Calculated properties

V on Ru's site in amorphous Ru37Ta37N26, mean over sites; PBEsol on r2SCAN geometries (remark: not checked against measurements; a learned potential made the glass; only 2 sites gave a value; sites were chosen for an easy hop of the host's atom); vacancy-mediated migration barrier into an adjacent Ru vacancy 0.89 eV
diamond cubic Si (space group Fd-3m), Zn on Si's site next to interstitial Li, charge 0, spin 1/2, about C1 symmetry, nucleus: Si with 3 Si at 2.33 to 2.37 Å, 1 Zn at 2.50 Å and 1 Li at 2.68 Å, with the most spin; DFT-HSE06 (remark: probably depends on the cell's size); local spin population from Voronoi analysis 0.192 electrons; PAW-sphere s spin population of the atom 0.010 electrons; integrated p spin density inside the atomic PAW sphere 0.081 electrons; d contribution to the site's PAW-sphere spin magnetisation 0.001 electrons
TaAl3 (space group I4/mmm), D022 structure, under a constant hydrostatic pressure of 8 GPa, in shear on (001) along [010], other stresses relaxed, stress and strain counted from the hydrostatic state; DFT-r2SCAN (remark: past the first instability in r2SCAN); relative volume change at 24.5% shear strain 4.2 %; relative volume change at 28% shear strain 5.2 %; relative volume change at 31.5% shear strain 6.1 %
AlN, K(Al) center, charge +1, spin 3/2, about C3v symmetry, nucleus: K with 5 N at 2.33 to 2.92 Å, part of the defect, 2.33 Å from the atom with the most spin; DD-PBE0 on HSE06 geometries (remark: a state with opposed spins is lower; the ground state is unsure); ³⁹K quadrupole coupling χ = eQV_zz/h -6.61 MHz; local spin population from Voronoi analysis 0.133 electrons
polar o-phase (Pca21) Hf0.5Zr0.5O2 (010) film with 6 layers of metal ions and vacuum on both sides, polar axis c, Hf and Zr in alternate planes, 2×1 cell, bare, doped with 1 La for Hf and 1 interstitial H per 53 Å² cell, dopants in the middle layers; PBEsol on r2SCAN+rVV10 geometries (remark: not checked against measurements; the doped film is only metastable; includes a lasting rearrangement of the host); E_sol (from H2O and hexagonal La2O3, releasing m-HfO2) -0.494 eV per La; magnitude of the change in the vacuum-level step ΔE_vac due to doping 0.39 eV
amorphous Ga-Zn oxide (Ga:Zn = 1:1), O atom (bonded to 3 Ga; 3.13 Å from the defect) at an O vacancy (charge +2; the missing O was bonded to 2 Ga and 1 Zn; nearest metals Ga at 1.7 Å, Ga at 2.0 Å, Zn at 2.3 Å, Ga at 2.6 Å and Ga at 2.7 Å); DFT-r2SCAN (remark: such values missed their lab check; a learned potential made the glass); ¹⁷O quadrupolar coupling constant C_Q 6.12 MHz; asymmetry parameter η of the electric field gradient tensor 0.17
AlSb (F-43m) with Mg replacing 3.12% of the Al atoms (5.4×10²⁰ cm⁻³), without spin-orbit coupling, r2SCAN+rVV10 cell size and shape kept as before doping, periodically spaced neutral dopants; DFT-r2SCAN (remark: not checked against measurements); hole–dopant scattering potential (rms matrix element × cell volume) for states 0.51 Å⁻¹ apart and 0.21 eV from the band edge 63 eV Å³
polar o-phase (Pca21) Hf0.5Zr0.5O2 (001) film with 6 layers of metal ions and vacuum on both sides, polar axis: c, ordering: alternate Hf/Zr planes, supercell: 1×2, O²⁻ transferred from negative to positive face: 1 per 53 Å²; r2SCAN on r2SCAN+rVV10 geometries (remark: not checked against measurements; it may have no barrier to the lower form; rough, as the bare film leaves this phase; only metastable); total-energy difference from the pristine slab per charge pair introduced at the surfaces (negative = stabilizing) 3.038 eV
amorphous In-Ga-Zn oxide (In:Ga:Zn = 1:2:1), hydroxyl's O at interstitial H (charge -1; with two electrons trapped on metals); r2SCAN ΔSCF (remark: a learned potential made the glass; some sites may ionize in a larger cell; most sites include a lasting rearrangement of the glass; most sites are probably less stable than at charge +1); O 1s XPS BE shift variability between sites (1 SD, n = 33) 0.58 eV
InGaZnO4, PKA on the O sublattice, layered Ga/Zn-ordered structure (b < a < c), PKA bonded to 2 Ga and 2 Zn, 182-atom supercell at 0 K, recoil along [0.08 1 0.03], 40° from aiming at a bonded neighbour, passing 0.6 Å from the O atom 3.2 Å ahead; r2SCAN molecular dynamics; peak kinetic energy of any non-PKA atom (11.9 eV recoil) 1.3 eV; peak kinetic energy of any non-PKA atom (14.3 eV recoil) 1.6 eV
gas-phase dissociation V(NtBu)Br3 → V(NtBu)Br2 + Br; ωB97M-V//ωB97X-D3(BJ) (remark: not checked against measurements; the double hybrid and the other functionals disagree); ΔE_diss(0 K) 2.54 eV
cubic BN (F-43m) doped with Ge on 6.25% of the N sites (5.3×10²¹ cm⁻³), without spin-orbit coupling, r2SCAN cell size and shape kept as before doping, periodically spaced neutral dopants, local point group -43m; DFT-r2SCAN (remark: not checked against measurements; another form is close in energy, and other methods may prefer it; its carriers are neither clearly free nor bound; the valence band edge is ill-defined); computed mean energy of the majority-spin Ge p level in the gap relative to the VBM 1.45 eV; computed bottom of the majority-spin Ge p level in the gap above the valence band edge 1.04 eV; computed upper edge of the majority-spin Ge p in-gap level relative to the VBM 1.94 eV; occupation of the in-gap majority-spin Ge p state 99 %; Ge site projection of the spin-majority Ge p-derived gap state 34 %